## 5-atom bismuth cluster on oxygen-covered W(110) (1/2 monolayer, three-fold hollows, 2×1), unreacted on the surface
r²SCAN+rVV10 results
remark: this method missed its lab check; the flat form isn't level
relative energy of the upright or heaped isomer with respect to the flat-lying isomer: 0.08 eV

## the transition state for diffusion of B into the Rh(110) surface, 1.6 B atoms/nm², between its most stable site on the surface and that up to 2.15 Å deep
rev-vdW-DF2 results
Δz of B from the topmost clean-surface atoms (positive outward): -0.02 angstrom
nearest-neighbor B–Rh distance: 1.90 angstrom
net Bader charge of B: 0.54 e